crystal, symmetry, case, functional, remark, bulk modulus K [GPa], measured
Mg2Y3Al, "P-3m1, #164", on the lattice of Mg2Y3In, r2SCAN meta-GGA, -, 45, -
Ag5Al3, P3m1, -, GGA-PBEsol, -, 108, -
SiSeS, "P-4m2, #115", -, rev-vdW-DF2, -, 34, -
Ru6In5Sn, "Cmmm, #65", -, PET-OMat-S (machine-learned potential), -, 158, -
Cd3Zn4Te7, "Cm, #8", -, GGA-PBEsol, -, 46, -
ScAuLiAl, "F-43m, #216", -, r2SCAN meta-GGA, -, 99, -
YRu2AsP, "I4mm, #107", -, PET-OMat-S (machine-learned potential), -, 140, -
YGaCl6, "Fm-3m, #225", -, AM05, -, 42, -
rock-salt indium monotelluride, -, -, rev-vdW-DF2, -, 43, bulk modulus 69.7 GPa (6-coordinate)
CoAl8, "I4/mmm, #139", -, PET-OMat-S (machine-learned potential), doubtful: the cell is unstable against strain in DFT, 94, -
Mn4Fe2GaGe, "Pmmm, #47", -, PET-OMat-S (machine-learned potential), doubtful: it relaxed to a cell whose proportions differ from the given one's by over 8%, 146, -
CoCu5, "P4/mmm, #123", -, EAM (force field), -, 133, -